Simulation summary

r²SCAN+rVV10 run on I4/mcm Ta2B(101) on Fm-3m ZrC(100) finished: ideal work of separation (W_sep) = 3.62 J/m^2, shortest film–substrate distance = 2.08 Å, contact potential difference Φ(Ta₂B) − Φ(ZrC) = -0.476 eV
r2SCAN run on Hf₂RuZn (#225), partner: sapphire(0001) finished: work of adhesion on sapphire(0001) (r2SCAN) = 3.28 J/m^2
r²SCAN+rVV10 with HSE06 band edges run on monoclinic Al₂O₃(100)/monoclinic La₂Si₂O₇(001) junction finished: valence-band edge of Al₂O₃ above that of La₂Si₂O₇ = 0.330 eV, conduction-band edge of Al₂O₃ above that of La₂Si₂O₇ = 0.0194 eV
r2SCAN run on WSi₂/GaP(110) finished: interfacial energy γ = 1.72 J/m^2